## amorphous In-Ga-Zn oxide (In:Ga:Zn = 1:1:4), O atom (bonded to 1 In, 1 Ga and 2 Zn; 2.92 Å from the defect) at an O vacancy holding one H (charge +1; as H on metal; the missing O was bonded to 1 Ga and 2 Zn; nearest metals Ga at 1.7 Å, Zn at 1.9 Å, Zn at 2.9 Å, Ga at 3.4 Å and Zn at 3.4 Å)
HSE06 on r2SCAN geometries results
remark: such values missed their lab check; a learned potential made the glass
¹⁷O C_Q: 3.73 MHz

## polar orthorhombic (Pca21) ZrO2 with Ti on 6.25% of the cation sites, zero pressure, one Zr30Ti2O64 SQS
HSE06 results
mean static relative permittivity at constant strain: 27.0
static dielectric constant along the long a axis at fixed strain: 22.1
low-frequency dielectric constant along [010], clamped cell: 28.9
εcc(0) at fixed strain, c being the polar axis: 29.9

## tungsten silicide, step along [1-11] on the (110) surface, C11b structure, unreconstructed, one layer high, from the vicinal (3 2 -1) surface with terraces 9.8 Å wide, second lowest-energy edge termination in PBEsol at midway chemical potentials, whose least coordinated atom is Si with 5 neighbours, with 1 more Si atom per period than the crystal and its terraces would have
RPBE on rescaled PBEsol geometries results
remark: the same calculation in r2SCAN+rVV10 missed its lab check
formation energy per step period at the center of the chemical potential range bounded by the pure elements: 416 meV
E_step per unit length (μ midway between the pure-element limits): 91.1 meV/Å
step formation energy per period in the W-rich limit (μ_W of pure W): 647 meV
step formation energy per period in the Si-rich limit (μ_Si of pure Si): 185 meV

## sinoite (disilicon dinitride oxide), Si-site Ca (CaSi)
r²SCAN results
number of unpaired electrons (q = -1): 1
number of unpaired electrons (q = -2): 0.0

## P42/nmc HfO2 containing 6.25 cation% Y, 6.25 cation% Sc and compensating vacancies on 3.12% of O sites, zero pressure, one Hf28Y2Sc2O62 SQS
HSE06 on r2SCAN+rVV10 geometries results
remark: not checked against measurements; the tetragonal cell is distorted, and is tetragonal only on average
computed bandgap (counting any defect levels): 5.92 eV

## Ni(CH3N(CH3)CH2C(CH3)O)* on Ni(111)
RPBE//rev-vdW-DF2 results
remark: the same calculation in rev-vdW-DF2 missed its lab check
reaction energy of formation from solid nickel and the gases CH4, H2O, NH3 and H2: 6.68 eV

## EtOH adsorbed on amorphous Si3N4 with 4.3 NH2 and 4.3 NH per nm², coverage 0.86 × 10¹⁴ cm⁻², molecular state
r2SCAN+rVV10 results
remark: one small patch, and a learned potential made the glass; the surface is metastable, as it has a lower form
min. d(H···N), H-bond with the adsorbed molecule's O-H as the donor: 1.92 angstrom
largest adsorption-induced change in O-H bond length: 0.027 angstrom

## Be on the Al site at the 180° domain boundary on the (11-20) plane in wurtzite AlN, armchair polarity inversion boundary, -1 charge state, one defect for every 107 Å² of boundary
r2SCAN on r2SCAN+rVV10 geometries results
remark: not checked against measurements; uncorrected for its images' field, which can attract the wall
domain-wall binding energy of the defect (positive = bound): 0.128 eV
absolute value of the defect energy difference between the two domains: 0.000 eV

## amorphous InGaZnO4, In atom (with a share of the trapped electrons; neighbours O at 2.18, 2.27, 2.35 and 2.41 Å; nearest metal Zn at 2.74 Å; 1.62 Å from the defect) at an O vacancy (charge 0; the missing O was bonded to 1 In and 3 Zn; nearest metals In at 1.6 Å, Zn at 1.8 Å, Zn at 2.2 Å, Zn at 2.6 Å and In at 3.2 Å)
LAK ΔSCF on r2SCAN geometries results
remark: not checked against measurements; a learned potential made the glass
ΔBE(In 3d) relative to the In mean in the defect-free film: -0.37 eV

## Cl-decorated O vacancy near the interface of amorphous Al2O3 on amorphous In3GaZn2O8, z = 0.4 Å into amorphous Al2O3, with z = 0 at interface 1
HSE06 results
remark: one site in one model
total spin moment in charge state +1: 0.00 μ_B
closest-neighbor bond length of the Cl atom, to Al, charge state +1: 2.441 angstrom
IAO-based partial atomic charge on Cl at total charge +1: -0.17 e

## clean AlN(10-10), reaction Si (adatom) + Al (top layer) → Si (top layer) + Al (adatom) (incorporation of an adatom), 1.23 nm² cell
RPBE//r2SCAN+rVV10 results
remark: not checked against measurements
incorporation energy (negative if favorable): 0.14 eV

## rhombohedral perovskite lanthanum aluminium oxide, migration of the Na interstitial, path: the lowest for long-range travel, charge +1
r²SCAN results
remark: rough, as the host's stress is far from linear; not checked against measurements
ΔVm (> 0 if the migration barrier rises under compression): 2.4 Å³
slope of migration energy vs. tensile biaxial strain in the (001) plane: -211 meV/%
minimum strain derivative of the migration barrier over orientations, uniaxial stress along [100] (tensile strain positive): -283 meV/%
largest (most positive) strain coefficient of the migration energy among orientations, under uniaxial tension along [100]: 70 meV/%

## the reaction Ti(N(CH3)2)2Cl* + Al(CH3)3Cl* → Ti(N(CH3)2)2(CH3)Cl* + Al(CH3)2Cl* on Al-terminated γ-TiAl(110)
harmonic transition-state theory on RPBE//rev-vdW-DF2 results
remark: only an estimate, as no saddle converged
log10 of the reverse rate constant in s⁻¹ at 300 °C, per site at unit coverages: -1.2

## adsorbed OH on bare Cu(111), coverage 1.14 × 10¹⁴ cm⁻², molecular state
RPA@PBEsol//r2SCAN+rVV10 results
adsorption energy (negative if bound): -2.83 eV

## S impurity at the bcc-Mo Σ13(510)[001] STGB, A = 0.76 nm² per solute
PBEsol results
remark: only its sign in r2SCAN was checked against measurements
Rice-Wang change in work of separation per solute atom, solute at its most stable site on either fracture surface (negative if embrittling): -1.82 eV

## ZrO2 with the monoclinic P21/c structure and dual cation substitution by Mg (3.12%) and Nb (6.25%), zero pressure, one Zr29Nb2MgO64 SQS
r2SCAN+rVV10 results
remark: not checked against measurements
bulk modulus (Voigt–Reuss–Hill average): 164 GPa
shear modulus (Voigt–Reuss–Hill average): 90 GPa

## adsorbed O2 on a fluorinated wz-ZnO (10-10) surface carrying 11.9 F atoms per nm², coverage 0.75 × 10¹⁴ cm⁻², molecular state
r2SCAN+rVV10 results
remark: the surface is metastable, as it has a lower form
total Bader charge summed over the adsorbate atoms, net of nuclear charge: 0.00 e
adsorbate-induced shift of the vacuum level: -0.04 eV
unsigned net spin moment of the adsorbate by Hirshfeld population analysis: 1.98 μ_B

## gaseous MoCl4(OMe), name: tetrachloro(methoxo)molybdenum
binary-encounter-Bethe (BEB) theory on Hartree-Fock orbitals with an ωB97M-V threshold results
remark: not checked against measurements; its ionization threshold is unsure; Hartree-Fock's electronic state may differ from DFT's
maximum total electron-impact ionization cross section: 19.7 Å²
electron ionization (EI) cross-section peak energy: 76 eV

## 4H-carborundum in P63mc, P–vacancy complex (PSi–VSi), 4H polytype, charge -2, spin 1/2, on the hexagonal site of Si and the quasi-cubic site of Si, about C1 symmetry, nucleus: Si with 4 C at 1.83 to 1.91 Å, 1.83 Å from the atom with the most spin, the higher in isotropic coupling's size of 2 such
HSE06 results
integrated spin magnetization in the atom's Voronoi volume: 0.014 electrons
atomic s spin population ρs (PAW sphere): -0.003 electrons
p-projected spin magnetization within the atom's PAW sphere: -0.007 electrons
integrated d spin density inside the atomic PAW sphere: 0.012 electrons

## Sn-doped rutile TiO2 (4 Sn replacing Ti in 8 formula units), single quasi-random supercell, zero stress
HSE06 on r2SCAN+rVV10 geometries results
remark: not checked against measurements
energy above the phase-separated mixture of 0.5 rutile TiO2 and 0.5 rutile SnO2: 81.2 meV per formula unit

## aqueous cleavage of the Si-O bond of Si(OH)2-O in the ring Si(OH)2O(SiH2O)2 (a cluster model of strained SiO2) by HF with H3O⁺, microsolvated by 3 additional H2O, c(preassociated etchant) = 1 mol/L, associative path
B3LYP-D4/C-PCM results
remark: this method missed its lab check
ΔG(lower → upper point) at T = 25 °C using the barrier-determining pair from ωB97M-V: 62.8 kJ mol⁻¹

## Si-centred dangling bond with C₃ back-bonds near the nitrogen-incorporated SiO2/4H-SiC polar-face interfaces, 0.7 Å into the 4H-SiC from interface 1, the Si face, (0001), of 4H-SiC against nitrided SiO2, total charge 0, reaction: Si• + H2O → Si-OH + H
LC-ωPBE + transition-state theory with a kT/h prefactor results
remark: one path at one site in one model; the bonds that change differ from those named; not checked against measurements
log₁₀ of the forward reaction rate (s⁻¹) including zero-point energy at 125 °C: 2.4
log₁₀ of the forward reaction rate (s⁻¹) including zero-point energy at 400 °C: 6.9
common logarithm of the zero-point-corrected back-reaction rate in s⁻¹ at 125 °C: -2.8
common logarithm of the zero-point-corrected back-reaction rate in s⁻¹ at 400 °C: 3.8

## AlCu in C2/m, Cu interstitial (Cu_i), angle between the a and c axes of 125°
PBEsol + dilute-defect thermodynamics results
remark: not checked against measurements
E_f,eff (low T, stoichiometric composition): 0.52 eV

## F-exchanged Si(111):H (one H per top Si atom) with 0.9 H per nm² converted to F, removal of one surface atom as SiF(g), periodic surface cell, 1.15 nm² in area
r2SCAN+rVV10 results
remark: not checked against measurements; an upper bound
energy required for removal at the least strongly held site found, any ligands being taken from the surface: 6.31 eV